Calculated properties

half-Heusler TaIrGe | r2SCAN meta-GGA | shear modulus G 85.8 GPa | tensile modulus 227 GPa
tetragonal LiTiCl4 [I-4m2] | r2SCAN+rVV10 | volume 21.5 Å³ per atom